At the SevenNet-l3i5+D3(BJ) (machine-learned potential) level, ZnPb3Te4 in No. 215 shows a largest normal-mode wavenumber at the simulation cell's Brillouin-zone center of 163.6 cm^-1.